First-principles data

Task: estimate the DFT-r2SCAN result for Al4Au3RuLa2 (space group P-4m2).
Answer: mean net atomic charge of La from Bader analysis 1.59 e, mean net atomic charge of Ru from Bader analysis -1.70 e, mean net atomic charge of Au from Bader analysis -2.64 e and mean net atomic charge of Al from Bader analysis 1.61 e

Task: estimate the r2SCAN+rVV10 result for USc3K3Te8 (space group R-3m).
Answer: electric field gradient V_zz at K -1.07 ×10²¹ V/m², potassium electric field gradient (EFG) asymmetry parameter 0.49, K quadrupolar coupling magnitude 1.56 MHz, highest ν_NQR(K) 0.808 MHz, electric field gradient V_zz at Sc -0.47 ×10²¹ V/m² and scandium electric field gradient (EFG) asymmetry parameter 0.03

Q: What does DFT-r2SCAN give for Zn12Lu (space group I4/mmm)?
A: The reflection dip wavelength λ_dip is 660 nm and the reflectivity at the bottom of the spectral dip is 60 %.

Task: estimate the DFT-r2SCAN result for Zn3Ba4Ge (space group Pmm2).
Answer: smallest zinc–zinc separation d_min 2.58 Å, Zn–Ge nearest-neighbor distance 2.73 Å, Ba–Zn nearest-neighbor distance 3.42 Å and Ba–Ge nearest-neighbor distance 3.47 Å

Task: estimate the DFT-r2SCAN result for PtIr2Rh6 (space group C2/m).
Answer: (ρλ)_max (worst transport axis) 5.04 ×10⁻¹⁶ Ω m²

Q: What does r2SCAN+rVV10 give for C4H9Br3FMnN (space group P21)?
A: The N–H nearest-neighbor distance is 1.03 Å, the H–C nearest-neighbor distance is 1.09 Å, the C–F nearest-neighbor distance is 1.41 Å, the H–Br nearest-neighbor distance is 2.49 Å and the Mn–Br nearest-neighbor distance is 2.65 Å.

Task: estimate the r2SCAN+rVV10 result for Ag2CaF6 (space group P-1).
Answer: average Bader volume of Ag 14.9 Å3, average Bader volume of Ca 11.4 Å3 and average Bader volume of F 13.3 Å3

Task: estimate the DFT-r2SCAN result for AlCu4Y (space group Cmmm).
Answer: Cu–Al nearest-neighbor distance 2.51 Å and Y–Cu nearest-neighbor distance 2.88 Å